Simulation summary

* amorphous GaZnO_x (Ga/Zn = 2/1), Ga atom (with a share of the trapped electrons; neighbours O at 1.88, 1.94, 2.11 and 2.24 Å; nearest metal Ga at 2.46 Å; 1.87 Å from the defect) at an O vacancy (charge 0; the missing O was bonded to 3 Ga; nearest metals Ga at 1.5 Å, Ga at 1.9 Å, Ga at 2.2 Å, Ga at 3.1 Å and Zn at 3.4 Å): LAK on r2SCAN geometries (remark: such values missed their lab check; a learned potential made the glass; includes a lasting rearrangement of the glass) gallium-71 quadrupolar coupling C_Q 24.2 MHz, EFG tensor asymmetry 0.70